With r²SCAN, we obtain for an O atom (neighbours Ga at 1.95 Å (which has 5 O), Zn at 2.00 Å (5 O), In at 2.15 Å (5 O), In at 2.37 Å (6 O)) in amorphous InGaZnO4 (cooled at 3 K/ps) (defect-free, quenched sample 1) (remark: not checked against measurements; a learned potential made the glass) an initial-state O 1s binding-energy shift (relative to its element's mean in the defect-free film) of -0.14 eV. Calculations on an O atom (bonded to 3 Ga; 1.59 Å from the defect) at interstitial H (charge -1; as a hydroxyl; nearest metals Ga at 2.5 Å, Ga at 2.5 Å, Ga at 2.8 Å, Ga at 3.0 Å and Ga at 3.0 Å) in am-Ga2O3 with r²SCAN (remark: not checked against measurements; a learned potential made the glass; metals trap two of the electrons, and in HSE06 such forms are almost never as stable as charge +1; includes a lasting rearrangement of the glass; without the cell's charged background, about 0.2 eV higher per unit of positive charge; with the core hole its sign may differ) yield an initial-state O 1s binding-energy shift (relative to its element's mean in the defect-free film) of -0.51 eV and an initial-state O 1s binding-energy shift (relative to the same atom without the defect) of -0.86 eV.